Calculated properties

* C4H8AgNO4S2 [P21/c]: r2SCAN+rVV10 C11 25.3 GPa, C12 17.4 GPa, C13 13.1 GPa, C22 50.1 GPa, C23 16.4 GPa, C33 22.5 GPa
* Ag2HgGeSe2S2 [No. 5]: r2SCAN+rVV10 C44 14.6 GPa, C55 11.6 GPa, C66 19.6 GPa, C15 -4.8 GPa, C25 -1.2 GPa, C35 5.2 GPa
* CsCuPS3 [No. 14]: r2SCAN+rVV10 nearest-neighbour bond length d(P–S) 2.03 Å, nearest-neighbour bond length d(Cu–S) 2.24 Å, nearest-neighbour bond length d(Cs–Cu) 3.49 Å, nearest-neighbour bond length d(Cs–S) 3.53 Å
* Pt5Sn [No. 155]: r²SCAN ω_p 4.94 eV, Fermi velocity v_F (rms) 4.68 ×10⁵ m/s, bulk resistivity × electron mean free path 9.77 ×10⁻¹⁶ Ω m², lowest plasma frequency ω_p 4.19 eV, ω_p,max 5.27 eV, product of resistivity and electron mean free path along the most favourable axis 8.81 ×10⁻¹⁶ Ω m²
* H3PO3 [No. 33]: r2SCAN+rVV10 electron DOS effective mass 5.0 m0, effective conduction band density of states (300 K) 2.8e+20 cm^-3, energy of the next conduction band above the lowest one 0.00 eV, effective mass of holes 8.6 m0, m_h* (DOS) 8.4 m0, effective valence band density of states (300 K) 6.1e+20 cm^-3
* C20H12B2Br2 [P21/c]: r2SCAN+rVV10 CB effective mass m_e* at 2° from the a* direction 4.5 m0, m_e* (2° from [001]) 31 m0
* Sn5Se5S [C2/m]: r2SCAN+rVV10 density of states at the Fermi level with spin-orbit coupling 0.38 per eV per atom
* NbNi14Cu [P4/mmm]: r²SCAN mean Bader charge on niobium atoms 1.22 e, mean Bader charge on nickel atoms -0.09 e, mean Bader charge on copper atoms 0.09 e
* Ba2AgAl3 [No. 8]: r²SCAN lightness (L*) 75, CIELAB red-green coordinate a* -1, CIELAB b* (+ yellow, − blue) 2, CIELAB chroma 3
* MnP2O6 [No. 15]: r2SCAN+U V/N 12.1 A^3/atom
* Sr2CaSnO [P4/mmm]: r2SCAN+rVV10 rigidity modulus 44.0 GPa, Young's modulus 104 GPa, Poisson's ratio σ 0.18, ρ_calc 4.59 g/cm³, bulk modulus of elasticity 53.9 GPa, elastic anisotropy (universal index) 0.15
* CaCu2ZnGa [Imm2]: r²SCAN imaginary part of the dielectric constant due to interband transitions at 3 eV 5.9, imaginary part of the dielectric constant due to interband transitions at 5 eV 5.3
* C14H14O3 [No. 2]: r2SCAN+rVV10 nearest-neighbour bond length d(H–O) 0.98 Å, nearest-neighbour bond length d(C–H) 1.08 Å, nearest-neighbour bond length d(C–O) 1.26 Å, C–C nearest-neighbor distance 1.37 Å
* La2GaGe [No. 38]: r²SCAN N_5d(E_F) of La in states/(eV·La atom) 0.63, N_4f(E_F) of La in states/(eV·La atom) 0.052, N_4s(E_F) of Ga in states/(eV·Ga atom) 0.011, N_4p(E_F) of Ga in states/(eV·Ga atom) 0.24, N_4s(E_F) of Ge in states/(eV·Ge atom) 0.006, N_4p(E_F) of Ge in states/(eV·Ge atom) 0.094
* ordered LaZn2In0.5Al1.5 [No. 115]: r²SCAN lightness (L*) 80, CIELAB red-green coordinate a* 2, CIELAB b* (+ yellow, − blue) -1, CIELAB chroma 2
* BaScAsH2 [Cmcm]: r²SCAN per-atom electron population of the occupied As(4p) states 4.4, band center ε_4p − E_VBM of occupied As states -2.13 eV, per-atom electron population of the occupied H(1s) states 1.5, band center ε_1s − E_VBM of occupied H states -3.66 eV